Calculated properties

MnHg2In4Pb2 (space group P2/m) by r2SCAN → ρ_calc 9.28 g/cc, signed distance to the hull of all other phases (positive above) 30 meV atom⁻¹, cohesive energy per atom 2.15 eV/atom, Fermi-level density of states 0.38 per eV per atom
CoNi2Be3 (space group P-3m1) by r2SCAN → ρ_calc 6.57 g/cc, signed distance to the hull of all other phases (positive above) 0 meV atom⁻¹, cohesive energy per atom 4.64 eV/atom, Fermi-level density of states 0.25 per eV per atom
ThW6S8 (space group R-3) by r2SCAN → ρ_calc 9.58 g/cc, signed distance to the hull of all other phases (positive above) 147 meV atom⁻¹, cohesive energy per atom 6.02 eV/atom
Hf3BSe2 (space group P63/mmc) by r²SCAN+rVV10 → ρ_calc 11.12 g/cc, signed distance to the hull of all other phases (positive above) -8 meV atom⁻¹, cohesive energy per atom 6.59 eV/atom, Fermi-level density of states 0.25 per eV per atom
YPd2Ga3 (space group P6/mmm) by r2SCAN → ρ_calc 8.19 g/cc, signed distance to the hull of all other phases (positive above) 7 meV atom⁻¹, cohesive energy per atom 4.26 eV/atom, Fermi-level density of states 0.32 per eV per atom
BiSc4Si2O4 (space group I4/mmm) by r2SCAN → ρ_calc 4.80 g/cc, signed distance to the hull of all other phases (positive above) 85 meV atom⁻¹, cohesive energy per atom 6.02 eV/atom, Fermi-level density of states 0.13 per eV per atom
Na2Hg7 (space group R-3m) by r2SCAN → ρ_calc 10.76 g/cc, signed distance to the hull of all other phases (positive above) 15 meV atom⁻¹, cohesive energy per atom 0.78 eV/atom, Fermi-level density of states 0.36 per eV per atom
SnGeSe4 (space group P4122) by r2SCAN → ρ_calc 5.57 g/cc, signed distance to the hull of all other phases (positive above) 102 meV atom⁻¹, cohesive energy per atom 3.15 eV/atom
HgGe6SiSb2 (space group I-4m2) by r2SCAN → ρ_calc 5.82 g/cc, signed distance to the hull of all other phases (positive above) 93 meV atom⁻¹, cohesive energy per atom 3.26 eV/atom, Fermi-level density of states 0.20 per eV per atom
BaSbSe2F (space group P21) by r²SCAN+rVV10 → ρ_calc 5.24 g/cc, signed distance to the hull of all other phases (positive above) 6 meV atom⁻¹, cohesive energy per atom 4.20 eV/atom
SiBCP (space group R3m) by r2SCAN → ρ_calc 3.02 g/cc, cohesive energy per atom 5.74 eV/atom
Sc3ZrNb2N6 (space group Cmcm) by PBEsol → ρ_calc 6.32 g/cc, signed distance to the hull of all other phases (positive above) 36 meV atom⁻¹, Fermi-level density of states 0.29 per eV per atom
HgAl2GeSb4 (space group I-4) by r2SCAN → ρ_calc 5.55 g/cc, signed distance to the hull of all other phases (positive above) 64 meV atom⁻¹, cohesive energy per atom 2.78 eV/atom
HgCdS2 (space group P-4m2) by r²SCAN+rVV10 → ρ_calc 6.20 g/cc, signed distance to the hull of all other phases (positive above) 26 meV atom⁻¹, cohesive energy per atom 2.53 eV/atom
CaSi4C4 (space group R-3m) by r2SCAN → ρ_calc 3.18 g/cc, cohesive energy per atom 5.93 eV/atom
Y6Bi5Te7 (space group Pmm2) by r²SCAN+rVV10 → ρ_calc 7.76 g/cc, signed distance to the hull of all other phases (positive above) 104 meV atom⁻¹, cohesive energy per atom 4.29 eV/atom, Fermi-level density of states 0.35 per eV per atom
ThSn2N (space group P4/nmm) by r2SCAN → ρ_calc 8.43 g/cc, signed distance to the hull of all other phases (positive above) 42 meV atom⁻¹, cohesive energy per atom 5.29 eV/atom, Fermi-level density of states 0.24 per eV per atom
Ca4In2N (space group I41/amd) by PBEsol → ρ_calc 3.97 g/cc, Fermi-level density of states 0.33 per eV per atom [experimental value: Ca4In2N (tetragonal): density 3.82 g/cm³ (X-ray density from lattice parameters)]
BaSr3Mn4O12 (space group P-6m2) by r²SCAN+U → ρ_calc 5.64 g/cc, signed distance to the hull of all other phases (positive above) 15 meV atom⁻¹
B3O2F5 (space group P21) by r2SCAN → ρ_calc 2.30 g/cc, signed distance to the hull of all other phases (positive above) 4 meV atom⁻¹, cohesive energy per atom 5.72 eV/atom
Sr4Ga2Al3Ge18 (space group P23) by r2SCAN → ρ_calc 5.02 g/cc, signed distance to the hull of all other phases (positive above) 63 meV atom⁻¹, cohesive energy per atom 3.71 eV/atom, Fermi-level density of states 0.34 per eV per atom
Ir4Sn7Ge (space group P-43m) by r2SCAN → ρ_calc 11.00 g/cc, signed distance to the hull of all other phases (positive above) 25 meV atom⁻¹, cohesive energy per atom 4.83 eV/atom, Fermi-level density of states 0.46 per eV per atom
Pr2NiSn4 (space group Pnma) by r2SCAN → ρ_calc 7.66 g/cc, signed distance to the hull of all other phases (positive above) -15 meV atom⁻¹, Fermi-level density of states 0.44 per eV per atom
CaSc2Hf3Co4Bi4Te2 (space group P3m1) by r2SCAN → ρ_calc 9.44 g/cc, signed distance to the hull of all other phases (positive above) 54 meV atom⁻¹, cohesive energy per atom 4.52 eV/atom
YGeAsO6 (space group P312) by r2SCAN → ρ_calc 5.45 g/cc, signed distance to the hull of all other phases (positive above) 43 meV atom⁻¹, cohesive energy per atom 5.41 eV/atom
Ca2Tc6Zn7 (space group P31m) by r2SCAN → ρ_calc 7.01 g/cc, signed distance to the hull of all other phases (positive above) 93 meV atom⁻¹, cohesive energy per atom 3.55 eV/atom, Fermi-level density of states 0.43 per eV per atom
NaAlTe2 (space group P-1) by r2SCAN → ρ_calc 3.87 g/cc, signed distance to the hull of all other phases (positive above) 8 meV atom⁻¹, cohesive energy per atom 3.13 eV/atom
Zr3B2C2 (space group R-3m) by PBEsol → ρ_calc 6.52 g/cc, signed distance to the hull of all other phases (positive above) 28 meV atom⁻¹, Fermi-level density of states 0.12 per eV per atom
NbW3 (space group Pm-3n) by r2SCAN → ρ_calc 16.02 g/cc, signed distance to the hull of all other phases (positive above) 250 meV atom⁻¹, cohesive energy per atom 7.40 eV/atom, Fermi-level density of states 0.73 per eV per atom
CsSnCl3 (space group Pna21) by r²SCAN+rVV10 → ρ_calc 3.54 g/cc, signed distance to the hull of all other phases (positive above) 13 meV atom⁻¹, cohesive energy per atom 3.35 eV/atom [experimental value: CsSnCl3 (monoclinic, P21/c): density 3.45 g/cm³ (single crystal, directly measured density)]
triclinic iridium ditelluride by r²SCAN+rVV10 → ρ_calc 10.17 g/cc, signed distance to the hull of all other phases (positive above) 32 meV atom⁻¹, cohesive energy per atom 4.51 eV/atom, Fermi-level density of states 0.29 per eV per atom [experimental value: IrTe2 (P-3m1): density 10.3 g/cm³ (X-ray density)]
Rh4AgIn5 (space group P4/m), no spin by r2SCAN → ρ_calc 10.58 g/cc, cohesive energy per atom 4.05 eV/atom, Fermi-level density of states 0.391 per eV per atom